Crystal; Functional; Remark; Result
amorphous 80.2Ta₂O₅-19.8HfO₂ (mol%); r2SCAN+rVV10; "a learned potential made the glass; this method failed its lab check; its conductivities tend to be low"; Allen–Feldman κ at 600 K 0.770 W/(m K)
amorphous Ge₄₇Si₁₃Sb₉Te₃₁; r2SCAN+rVV10; "a learned potential made the glass; this method failed its lab check; its conductivities tend to be low"; "Allen–Feldman κ at 100 K 0.157 W/(m K); Allen–Feldman κ at 150 K 0.168 W/(m K); Allen–Feldman κ at 200 K 0.172 W/(m K); Allen–Feldman κ at 250 K 0.174 W/(m K); Allen–Feldman κ at 400 K 0.176 W/(m K); Allen–Feldman κ at 500 K 0.177 W/(m K)"
amorphous 39.1La₂O₃-43.8HfO₂-17.2Nb₂O₅ (mol%); r2SCAN+rVV10; "a learned potential made the glass; this method failed its lab check; its conductivities tend to be low"; Allen–Feldman κ at 600 K 0.821 W/(m K)
amorphous 40.7Al₂O₃-51.9BaO-7.4B₂O₃ (mol%); r2SCAN+rVV10; "a learned potential made the glass; this method failed its lab check; its conductivities tend to be low"; Allen–Feldman κ at 600 K 0.706 W/(m K)
amorphous 34.2Al₂O₃-65.8TiO₂ (mol%); r2SCAN+rVV10; "a learned potential made the glass; this method failed its lab check; its conductivities tend to be low"; Allen–Feldman κ at 600 K 1.62 W/(m K)
amorphous 54.6Al₂O₃-31.9HfO₂-13.4La₂O₃ (mol%); r2SCAN+rVV10; "a learned potential made the glass; this method failed its lab check; its conductivities tend to be low"; "Allen–Feldman κ at 100 K 0.387 W/(m K); Allen–Feldman κ at 150 K 0.577 W/(m K); Allen–Feldman κ at 200 K 0.725 W/(m K); Allen–Feldman κ at 250 K 0.835 W/(m K); Allen–Feldman κ at 400 K 1.02 W/(m K); Allen–Feldman κ at 500 K 1.08 W/(m K)"
amorphous 39.9Al₂O₃-51.7ZnO-8.4SiO₂ (mol%); r2SCAN+rVV10; "a learned potential made the glass; this method failed its lab check; its conductivities tend to be low"; Allen–Feldman κ at 600 K 1.17 W/(m K)
amorphous 73.4In₂O₃-10.1Al₂O₃-16.5SnO₂ (mol%); r2SCAN+rVV10; "a learned potential made the glass; this method failed its lab check; its conductivities tend to be low"; "Allen–Feldman κ at 100 K 0.419 W/(m K); Allen–Feldman κ at 150 K 0.556 W/(m K); Allen–Feldman κ at 200 K 0.653 W/(m K); Allen–Feldman κ at 250 K 0.721 W/(m K); Allen–Feldman κ at 400 K 0.824 W/(m K); Allen–Feldman κ at 500 K 0.855 W/(m K)"
amorphous Ge₃₅As₂₈Se₃₇; r2SCAN+rVV10; "a learned potential made the glass; this method failed its lab check; its conductivities tend to be low"; "Allen–Feldman κ at 100 K 0.161 W/(m K); Allen–Feldman κ at 150 K 0.173 W/(m K); Allen–Feldman κ at 200 K 0.178 W/(m K); Allen–Feldman κ at 250 K 0.180 W/(m K); Allen–Feldman κ at 400 K 0.183 W/(m K); Allen–Feldman κ at 500 K 0.184 W/(m K)"
amorphous Ge₃₀As₂₈Si₁₂Se₃₀; r2SCAN+rVV10; "a learned potential made the glass; this method failed its lab check; its conductivities tend to be low"; "Allen–Feldman κ at 100 K 0.174 W/(m K); Allen–Feldman κ at 150 K 0.187 W/(m K); Allen–Feldman κ at 200 K 0.193 W/(m K); Allen–Feldman κ at 250 K 0.196 W/(m K); Allen–Feldman κ at 400 K 0.199 W/(m K); Allen–Feldman κ at 500 K 0.200 W/(m K)"
amorphous 67SiO₂-13.6Al₂O₃-19.3BaO (mol%); r2SCAN+rVV10; "a learned potential made the glass; this method failed its lab check; its conductivities tend to be low"; Allen–Feldman κ at 600 K 0.902 W/(m K)
amorphous 60Al₂O₃-32ZrO₂-8TiO₂ (mol%); r2SCAN+rVV10; "a learned potential made the glass; this method failed its lab check; its conductivities tend to be low"; "Allen–Feldman κ at 100 K 0.496 W/(m K); Allen–Feldman κ at 150 K 0.770 W/(m K); Allen–Feldman κ at 200 K 0.981 W/(m K); Allen–Feldman κ at 250 K 1.14 W/(m K); Allen–Feldman κ at 400 K 1.40 W/(m K); Allen–Feldman κ at 500 K 1.49 W/(m K)"
amorphous Si₆₄C₂₆N₁₀ (ρ = 2.417 g/cm³); r2SCAN+rVV10; "a learned potential made the glass; this method failed its lab check; its conductivities tend to be low"; Allen–Feldman κ at 600 K 0.904 W/(m K)
amorphous 83.7ZnO-16.3Al₂O₃ (mol%); r2SCAN+rVV10; "a learned potential made the glass; this method failed its lab check; its conductivities tend to be low"; "Allen–Feldman κ at 100 K 0.427 W/(m K); Allen–Feldman κ at 150 K 0.555 W/(m K); Allen–Feldman κ at 200 K 0.643 W/(m K); Allen–Feldman κ at 250 K 0.704 W/(m K); Allen–Feldman κ at 400 K 0.801 W/(m K); Allen–Feldman κ at 500 K 0.831 W/(m K)"
amorphous Sb9As7Se84; r2SCAN+rVV10; "a learned potential made the glass; this method failed its lab check; its conductivities tend to be low"; Allen–Feldman κ at 600 K 0.136 W/(m K)
amorphous 61.3Al₂O₃-24.2HfO₂-14.5SiO₂ (mol%); r2SCAN+rVV10; "a learned potential made the glass; this method failed its lab check; its conductivities tend to be low"; "Allen–Feldman κ at 100 K 0.428 W/(m K); Allen–Feldman κ at 150 K 0.679 W/(m K); Allen–Feldman κ at 200 K 0.879 W/(m K); Allen–Feldman κ at 250 K 1.03 W/(m K); Allen–Feldman κ at 400 K 1.29 W/(m K); Allen–Feldman κ at 500 K 1.37 W/(m K)"